When Sn2LaTaO6 (R-3) is calculated with DFT-PBEsol (remark: without LO-TO splitting), the top zone-centre optical mode is 753 1/cm.
When La$_3$InO (Pm$\bar{3}$m) (in the unit cell of Gd$_3$InO) is calculated with hybrid DFT (HSE06), the calculated bandgap is 0.00 eV. When unstrained La3InO (perovskite, Pm-3m) is measured, the band gap is 0 eV (a metal, no gap).
We ran WC on RuRhPtAl (F$\bar{4}$3m) (in the unit cell of RuCoPtAl) and found that its density of electronic states g(E) within roughly 0.2 eV on either side of the Fermi level is 1.331 states/eV per atom and its mean carrier speed at the Fermi energy is 2.314 10⁵ m/s.
When Ti$_2$IrPtNi$_2$Tl$_2$ (P$\bar{4}$m2) is calculated with PET-OMat-S (machine-learned potential) (remark: without LO-TO splitting), the top zone-centre optical mode is 249 1/cm.
When Fe$_7$Pt (Pmmm) is calculated with DFT (r2SCAN), the D$_{calc}$ is 9.839 g/cm^3, the avg. NN distance r$_{NN}$ is 2.479 angstrom, the cell parameter a is 2.899 angstrom, the unit-cell edge length b is 4.161 angstrom, the cell parameter along the c axis is 8.199 angstrom and the mean Pt-site bond distance (CN = 8) is 2.563 angstrom.
When ThSF2 (Pmmn) is calculated with SCAN, the atomic volume is 16.1 Å³/atom.
We ran HSE06+D3(BJ) on C$_3$H$_3$IO$_2$ (Cmce) (under 1.5 GPa) and found that its electron effective mass is 1.63 m₀.
We ran HSEsol on Ag$_3$InAl$_2$Se$_6$ (I2$_1$2$_1$2$_1$) (remark: doubtful: it includes the strain energy of another functional's geometry) and found that its total energy with respect to the I$\bar{4}$-ordered phase is 0.692 meV per atom.
We ran HLE16 on Mg$_3$WN$_4$ (C2/m) and found that its electron effective mass is 1.64 m₀.
We ran rev-vdW-DF2 on NbW$_3$S$_7$Se (P3m1) (biaxially strained by +0.75% in the (0001) plane) and found that its density of electronic states g(E) within roughly 0.4 eV on either side of the Fermi level is 0.214 states/eV per atom, its E$_{strain}$ is 1.478 meV per atom and its half-trace of the in-plane stress tensor (compression negative) is 1.916 GPa.
We ran PBEsol+SOC on VHf$_3$S$_4$Te$_4$ (P3m1) (shear strain of +3.6% between the [11$\bar{2}$0] and [0001] directions) and found that its magnetic moment per atom is 0.10 Bohr magnetons per atom.
We ran PET-MAD-S 1.6+D3(BJ) (machine-learned potential) on Cu$_2$ZnSiTe$_3$S (Pc) and found that its atomic volume is 23.8 Å³/atom.
We ran vdW-DF-cx on BiAs$_2$Te$_3$ (P$\bar{3}$m1) (shear strain of +3.6% between the [1$\bar{1}$00] and [0001] directions) and found that its calculated bandgap is 0.00 eV.
We ran DFT (r2SCAN) on Na$_2$AlFeO$_4$ (P2/m) and found that its largest atomic spin magnetic moment is 4.092 μ_B.
We ran DFT-PBEsol on Mg$_2$LaZnP$_3$ (P6$_3$/mmc) and found that its enthalpy of formation is -0.82 eV atom⁻¹.
We ran DFT-PBEsol on TiSi2-type titanium digermanide (+1% (010) biaxial strain, out-of-plane dimension fixed) and found that its density of electronic states g(E) within roughly 0.2 eV on either side of the Fermi level is 0.371 states/eV per atom, its E$_{strain}$ is 3.529 meV per atom and its half-trace of the in-plane stress tensor (compression negative) is 3.556 GPa.